Task: estimate the r2SCAN result for Sn$_{2}$Si$_{2}$O$_{7}$ (P$\bar{1}$, no. 2).
Answer: Pugh ratio (K/G) 1.90, longitudinal speed of sound 5.96 km/s, shear wave velocity 3.31 km/s, mean sound speed 3.69 km/s, Debye temperature θ$_{D}$ 473 K and theoretical minimum κ$_{L}$ 1.3 W/m-K

Task: estimate the r2SCAN result for DyPN$_{2}$ (Pmmn, no. 59) (remark: 4f levels left out).
Answer: hull distance 259 meV per atom and density 5.95 g cm⁻³

Task: estimate the r2SCAN+rVV10 result for LiCrP$_{2}$S$_{7}$ (C2, no. 5).
Answer: volume per atom 25.2 Å^3/atom

Task: estimate the r2SCAN+rVV10 shifted to the HSE06 gap result for sulfur dichloride (P2$_{1}$2$_{1}$2$_{1}$, no. 19).
Answer: refractive index extrapolated to infinite wavelength 2.02, ε$_{inf}$ 4.07, real part of the complex refractive index at 589 nm 2.12, birefringence Δn at long wavelengths 0.358, birefringence value (Δn) at λ = 589 nm 0.425 and Abbe value 12

Q: What does r2SCAN+rVV10 give for Rb2Sc2PaS6 (C2/m)?
A: The site-projected magnetic moment of Pa is 0.87 μ_B.

Q: What does r2SCAN give for BiZrNbO$_{6}$ (P$\bar{3}$1c, no. 163)?
A: The mean Bi Bader volume is 18.0 Å^3, the mean Zr Bader volume is 10.1 Å^3, the mean Nb Bader volume is 9.0 Å^3 and the mean O Bader volume is 14.5 Å^3.

Task: estimate the r2SCAN+rVV10 result for LiPuBr$_{3}$ (P2$_{1}$/m, no. 11).
Answer: volume per atom 29.1 Å^3/atom

Q: What does HSE06 give for NpTiCl6 (C2/m)?
A: The max abs(m) in Np atomic spheres is 3.67 μ_B and the max abs(m) in Ti atomic spheres is 0.85 μ_B.